{"formula": "CaBeH₄", "sg": "#141", "xc": "HSE06", "calculated Eg^dir [eV]": 5.59}